Computed values

Within r²SCAN, of the electrons alone, at long wavelengths, Tl2Te2Se (Pnma) is found to have a RI of 3.615 and a birefringence Δn of 0.663.
Within r²SCAN, of the electrons alone, bismuth selenide iodide (P21/m, #11) is found to have a RI of 2.946 and a birefringence Δn of 0.760.
Within r²SCAN, of the electrons alone, at long wavelengths, Ta3PrO9 (Cmmm, #65) is found to have a RI of 2.181 and a birefringence Δn of 0.031.
TcSeS (F-43m, #216) was studied in r²SCAN, of the electrons alone, where its RI equals 4.151 and its birefringence Δn equals 0.000.
Within r²SCAN, of the electrons alone, at long wavelengths, Li4La7Sb5O24 (R3) is found to have a RI of 2.072 and a birefringence Δn of 0.069.
NbTaAg2O6 (R3, #146) was studied in r²SCAN, of the electrons alone, at long wavelengths, where its RI equals 2.457 and its birefringence Δn equals 0.070.
Within r²SCAN, of the electrons alone, P2Se2S (P1, #1) is found to have a RI of 2.575 and a birefringence Δn of 0.787.
Within r²SCAN, of the electrons alone, at long wavelengths, LuLaSe3 (Cmcm, #63) is found to have a RI of 2.743 and a birefringence Δn of 0.073.